Simulation summary

* Co segregated to the coincidence interface between Mo(110) and Ti(0001), most stable site, 1 solute atom per 1.05 nm² of interface area, commensurate at 15:14 surface cells, rotation 0.4°, ε(Ti) = 1.4% and -0.6%: r2SCAN (remark: an idealized interface, with no sites tried inside the Ti; the partner has distorted) closest Co-Ti separation at the solute atom 2.43 angstrom, closest Co-Mo separation at the solute atom 2.63 angstrom, on-site moment of the Co solute by Hirshfeld population analysis 1.04 Bohr magnetons, Voronoi polyhedral volume of the Co solute atom 14.2 Å3